formula, system, theory, remark, result
amorphous HfO2 surface model (OH coverage = 6.7 nm⁻²), "band of the O-H stretch of weakly hydrogen-bonded OH bonded to two Hf (one mode per cell) at the reacting site after the step O-H* + SiMe3(NMe2) → O-SiMe3* + HNMe2, in-plane cell area of 1.2 nm²", DFT-PBEsol, "such values missed their lab check in r2SCAN+rVV10; one small patch, and a learned potential made the glass; the product may have lower forms", harmonic frequency ω 3647 cm⁻¹
α-cristobalite SiO2(101) slab bearing 4.9 single silanols (≡Si-OH) per square nanometer of surface, "band of the bend of OH bonded to Mo (one mode per cell) at the reacting site before the step O-MoCl3(OH)* + H2O → O-MoCl2(OH)2* + HCl (earlier: MoCl5 binds at O-H and loses Cl as HCl, then H2O replaces the grafted group's Cl with OH, releasing HCl), in-plane cell area of 1.6 nm²", r²SCAN+rVV10, such values missed their lab check in r2SCAN+rVV10, harmonic frequency ω 1124 cm⁻¹; harmonic wavenumber ν̃ of the deuterated analogue (D instead of H) 814 cm⁻¹
"β-Si3N4(0001) (NH2: 6.0 nm⁻², NH: 6.0 nm⁻²)", "band of the rock of NH2 bonded to Si (the higher in wavenumber of 2 such; 2 modes per cell) at the reacting site after the step N-H* + MoCl5 → N-MoCl4* + HCl, in-plane cell area of 1.5 nm²", r²SCAN+rVV10, "such values missed their lab check in r2SCAN+rVV10; other bonds also changed, which the equation doesn't show; the product may have lower forms", intensity-weighted average harmonic wavenumber 911 cm⁻¹; harmonic wavenumber ν̃ of the deuterated analogue (D instead of H) 746 cm⁻¹
Si(110) surface with all other sites capped by H, "band of the Si-H stretch of SiH bonded to three Si (2 modes per cell) beside the reacting site before the step SiH2Cl2(g) → SiHCl2* + H* (at two bonded surface atoms (bare Si and bare Si)), in-plane cell area of 1.3 nm²", DFT-PBEsol, -, intensity-weighted average harmonic wavenumber 2073 cm⁻¹